Computed values

rev-vdW-DF2 gives the band of the rock of CH3 bonded to O (6 modes per cell) at the reacting site after the step O-H* + Si(nPr)(OMe)3 → O-Si(OMe)3* + C3H8 on amorphous SiO2 with 4.1 OH/nm² (computational cell 1.5 nm² in area) (remark: such values missed their lab check in r2SCAN+rVV10; one small patch, and a learned potential made the glass; the product may have lower forms) an intensity-weighted centroid of the harmonic frequencies of 1164 1/cm.